* La3PdGe3 (space group Imm2): r²SCAN Drude plasma frequency 1.84 eV, Fermi velocity vF (rms) 2.86 ×10⁵ m/s, product of resistivity and mean free path 43.3 ×10⁻¹⁶ Ω m², smallest intraband plasma frequency 0.59 eV, maximum plasma frequency 2.67 eV, product of bulk resistivity and mean free path (ρ0λ) along the optimal axis 21.3 ×10⁻¹⁶ Ω m²
* monoclinic Y4RhBr5 (space group C2/m, monoclinic): r2SCAN+rVV10 Drude plasma frequency 0.70 eV, Fermi velocity vF (rms) 1.99 ×10⁵ m/s, product of resistivity and mean free path 216 ×10⁻¹⁶ Ω m², smallest intraband plasma frequency 0.28 eV, maximum plasma frequency 1.01 eV, product of bulk resistivity and mean free path (ρ0λ) along the optimal axis 113 ×10⁻¹⁶ Ω m²
* FeNiRh4Al2 (space group P4/mmm): r²SCAN Drude plasma frequency 4.24 eV, Fermi velocity vF (rms) 6.70 ×10⁵ m/s, product of resistivity and mean free path 23.3 ×10⁻¹⁶ Ω m², smallest intraband plasma frequency 4.03 eV, maximum plasma frequency 4.34 eV, product of bulk resistivity and mean free path (ρ0λ) along the optimal axis 20.8 ×10⁻¹⁶ Ω m²
* orthorhombic Ca6Al2Sn (space group Immm, orthorhombic): r²SCAN Drude plasma frequency 1.96 eV, Fermi velocity vF (rms) 3.27 ×10⁵ m/s, product of resistivity and mean free path 52.3 ×10⁻¹⁶ Ω m², smallest intraband plasma frequency 0.98 eV, maximum plasma frequency 2.83 eV, product of bulk resistivity and mean free path (ρ0λ) along the optimal axis 35.0 ×10⁻¹⁶ Ω m²
* monoclinic Na2CeCrSe4 (space group P2/m, monoclinic): r²SCAN Drude plasma frequency 0.86 eV, Fermi velocity vF (rms) 1.03 ×10⁵ m/s, product of resistivity and mean free path 103 ×10⁻¹⁶ Ω m², smallest intraband plasma frequency 0.67 eV, maximum plasma frequency 0.97 eV, product of bulk resistivity and mean free path (ρ0λ) along the optimal axis 73.4 ×10⁻¹⁶ Ω m²
* Ba2MgIr (space group R3m): r2SCAN+rVV10 Drude plasma frequency 1.10 eV, Fermi velocity vF (rms) 1.95 ×10⁵ m/s, product of resistivity and mean free path 92.6 ×10⁻¹⁶ Ω m², smallest intraband plasma frequency 0.27 eV, maximum plasma frequency 1.33 eV, product of bulk resistivity and mean free path (ρ0λ) along the optimal axis 63.6 ×10⁻¹⁶ Ω m²
* orthorhombic NiPd2 (space group Immm, orthorhombic): r²SCAN Drude plasma frequency 5.85 eV, Fermi velocity vF (rms) 4.80 ×10⁵ m/s, product of resistivity and mean free path 8.76 ×10⁻¹⁶ Ω m², smallest intraband plasma frequency 5.44 eV, maximum plasma frequency 6.47 eV, product of bulk resistivity and mean free path (ρ0λ) along the optimal axis 6.93 ×10⁻¹⁶ Ω m²
* monoclinic Ba4Rh (space group P2/m, monoclinic): r2SCAN+rVV10 Drude plasma frequency 2.63 eV, Fermi velocity vF (rms) 4.15 ×10⁵ m/s, product of resistivity and mean free path 30.6 ×10⁻¹⁶ Ω m², smallest intraband plasma frequency 2.43 eV, maximum plasma frequency 2.77 eV, product of bulk resistivity and mean free path (ρ0λ) along the optimal axis 28.0 ×10⁻¹⁶ Ω m²
* orthorhombic Ba4MgGa3 (space group Pmm2, orthorhombic): r²SCAN Drude plasma frequency 1.90 eV, Fermi velocity vF (rms) 2.37 ×10⁵ m/s, product of resistivity and mean free path 34.6 ×10⁻¹⁶ Ω m², smallest intraband plasma frequency 1.19 eV, maximum plasma frequency 2.71 eV, product of bulk resistivity and mean free path (ρ0λ) along the optimal axis 18.7 ×10⁻¹⁶ Ω m²
* monoclinic BaSr2Zn2 (space group C2/c, monoclinic): r²SCAN Drude plasma frequency 1.64 eV, Fermi velocity vF (rms) 2.58 ×10⁵ m/s, product of resistivity and mean free path 50.6 ×10⁻¹⁶ Ω m², smallest intraband plasma frequency 1.49 eV, maximum plasma frequency 1.84 eV, product of bulk resistivity and mean free path (ρ0λ) along the optimal axis 41.3 ×10⁻¹⁶ Ω m²
* monoclinic Ba6AuP2I3 (space group C2/m, monoclinic): r2SCAN+rVV10 Drude plasma frequency 0.21 eV, Fermi velocity vF (rms) 1.24 ×10⁵ m/s, smallest intraband plasma frequency 0.21 eV, maximum plasma frequency 0.22 eV
* MgFe2CoC (space group P4/mmm): r²SCAN Drude plasma frequency 2.31 eV, Fermi velocity vF (rms) 2.70 ×10⁵ m/s, product of resistivity and mean free path 26.8 ×10⁻¹⁶ Ω m²
* cubic TiFePtZn (space group F-43m, cubic): r²SCAN Drude plasma frequency 3.27 eV, Fermi velocity vF (rms) 4.27 ×10⁵ m/s, product of resistivity and mean free path 21.1 ×10⁻¹⁶ Ω m²
* monoclinic Ba4RhO (space group P2/m, monoclinic): r2SCAN+rVV10 Drude plasma frequency 1.63 eV, Fermi velocity vF (rms) 2.99 ×10⁵ m/s, product of resistivity and mean free path 59.4 ×10⁻¹⁶ Ω m², smallest intraband plasma frequency 1.06 eV, maximum plasma frequency 1.90 eV, product of bulk resistivity and mean free path (ρ0λ) along the optimal axis 46.3 ×10⁻¹⁶ Ω m²
* orthorhombic La6PN4 (space group Cmcm, orthorhombic): r²SCAN Drude plasma frequency 2.33 eV, Fermi velocity vF (rms) 3.95 ×10⁵ m/s, product of resistivity and mean free path 37.6 ×10⁻¹⁶ Ω m², smallest intraband plasma frequency 0.84 eV, maximum plasma frequency 3.12 eV, product of bulk resistivity and mean free path (ρ0λ) along the optimal axis 21.0 ×10⁻¹⁶ Ω m²
* Li2AgNpSe4 (space group P2/m): r²SCAN Drude plasma frequency 1.68 eV, Fermi velocity vF (rms) 2.58 ×10⁵ m/s, product of resistivity and mean free path 47.5 ×10⁻¹⁶ Ω m², smallest intraband plasma frequency 1.35 eV, maximum plasma frequency 2.11 eV, product of bulk resistivity and mean free path (ρ0λ) along the optimal axis 31.9 ×10⁻¹⁶ Ω m²
* cubic ordered Ba0.5Sr0.5In0.5Ga0.5 (space group F-43m, cubic): r²SCAN Drude plasma frequency 0.70 eV, Fermi velocity vF (rms) 3.84 ×10⁵ m/s, product of resistivity and mean free path 431 ×10⁻¹⁶ Ω m², current spin polarisation P 95 %
* tetragonal Ba3Zn (space group P4/mmm, tetragonal): r²SCAN Drude plasma frequency 2.28 eV, Fermi velocity vF (rms) 3.44 ×10⁵ m/s, product of resistivity and mean free path 35.6 ×10⁻¹⁶ Ω m², smallest intraband plasma frequency 0.98 eV, maximum plasma frequency 2.70 eV, product of bulk resistivity and mean free path (ρ0λ) along the optimal axis 26.2 ×10⁻¹⁶ Ω m²
* triclinic RuVSe4 (space group P1, triclinic): r2SCAN+rVV10 Drude plasma frequency 0.90 eV, Fermi velocity vF (rms) 2.07 ×10⁵ m/s, product of resistivity and mean free path 132 ×10⁻¹⁶ Ω m², smallest intraband plasma frequency 0.74 eV, maximum plasma frequency 1.04 eV, product of bulk resistivity and mean free path (ρ0λ) along the optimal axis 102 ×10⁻¹⁶ Ω m²
* tetragonal Sr6ZnIn (space group I4/mmm, tetragonal): r²SCAN Drude plasma frequency 2.09 eV, Fermi velocity vF (rms) 3.77 ×10⁵ m/s, product of resistivity and mean free path 46.1 ×10⁻¹⁶ Ω m², smallest intraband plasma frequency 1.75 eV, maximum plasma frequency 2.63 eV, product of bulk resistivity and mean free path (ρ0λ) along the optimal axis 32.8 ×10⁻¹⁶ Ω m²
* monoclinic Y6PtGe2Se3 (space group C2/m, monoclinic): r2SCAN+rVV10 Drude plasma frequency 1.81 eV, Fermi velocity vF (rms) 2.97 ×10⁵ m/s, product of resistivity and mean free path 48.1 ×10⁻¹⁶ Ω m², smallest intraband plasma frequency 1.10 eV, maximum plasma frequency 2.44 eV, product of bulk resistivity and mean free path (ρ0λ) along the optimal axis 28.5 ×10⁻¹⁶ Ω m²
* rhombohedral Ba4Te3 (space group R-3m, rhombohedral): r2SCAN+rVV10 Drude plasma frequency 1.05 eV, Fermi velocity vF (rms) 2.85 ×10⁵ m/s, product of resistivity and mean free path 130 ×10⁻¹⁶ Ω m², smallest intraband plasma frequency 0.29 eV, maximum plasma frequency 1.27 eV, product of bulk resistivity and mean free path (ρ0λ) along the optimal axis 89.4 ×10⁻¹⁶ Ω m²
* cubic Ba4Cu (space group Pm-3m, cubic): r²SCAN Drude plasma frequency 1.15 eV, Fermi velocity vF (rms) 2.72 ×10⁵ m/s, product of resistivity and mean free path 110 ×10⁻¹⁶ Ω m²
* orthorhombic Sr5Ca7 (space group Pmm2, orthorhombic): r²SCAN Drude plasma frequency 0.82 eV, Fermi velocity vF (rms) 1.93 ×10⁵ m/s, product of resistivity and mean free path 161 ×10⁻¹⁶ Ω m², smallest intraband plasma frequency 0.75 eV, maximum plasma frequency 0.90 eV, product of bulk resistivity and mean free path (ρ0λ) along the optimal axis 132 ×10⁻¹⁶ Ω m²